Calculations on the reaction GeH3* → GeH2* + H* (decomposition of an adsorbed fragment; the group's H moves to a surface Si atom that is three or more bonds from its site, and its Ge atom bonds to a surface Si atom that is two bonds from its site) at the two atoms of one dimer (Si-GeH3 and Ge-H) on otherwise unpassivated Si(001)-(2×1) (2.36 nm² cell) with rev-vdW-DF2//r2SCAN+rVV10 (remark: r2SCAN+rVV10 missed its lab check on barriers; a bare dimer is flat rather than buckled in some state; a lower path may exist; a spin crossing wasn't calculated; a structure isn't fully relaxed; other bonds change too; the saddle covers only part of the step) yield an activation energy barrier (Ea) of 0.82 eV.
With RPBE//r2SCAN+rVV10, we obtain for the ligand transfer F* + Si(CH3)4 → CH3* + SiF(CH3)3, which hands CH3 to a top Si atom (originally bonded to 3 O and 1 F) on amorphous SiO2 (4.1 F nm⁻²) (1.45 nm² cell) (remark: r2SCAN+rVV10 missed its lab check on barriers; one patch of a glass that a learned potential made) an activation energy Ea, referenced to the adsorbed state of 2.57 eV, a transition-state energy relative to the separated reactants of 3.04 eV, a reverse activation energy from the adsorbed products of 1.63 eV and a highest overall barrier between any state and a later state, with the desorption step counted of 3.04 eV.
Calculations on the reaction Si-H* + Ge2H6 → Si-GeH2(GeH3)* + H2 on Si(100)-(2×1), with one H on each dimer atom (1.18 nm² cell) with rev-vdW-DF2//r2SCAN+rVV10 (remark: r2SCAN+rVV10 missed its lab check on barriers) yield an activation energy Ea referenced to the adsorbed state of 2.09 eV and a transition-state energy relative to the separated reactants of 1.74 eV.
With HSE06-D3(BJ)//r2SCAN+rVV10, we obtain for the reaction C4H10O3P* + H2O → BuPO3H2 + OH* at a full inhibitor layer of butylphosphonic acid (bound by BuPO3H2 + OH* → PC4H10O3* + H2O; 5.6 per nm²) on Cu2O(100) with bridging OH at an areal density of 5.6/nm², standing in for copper's native oxide (1.43 nm² cell) (remark: r2SCAN+rVV10 missed its lab check on layers' densities and losses; a higher saddle may lie on the way) an activation energy Ea referenced to the adsorbed state of 1.39 eV and a transition-state energy relative to the separated reactants of 1.26 eV.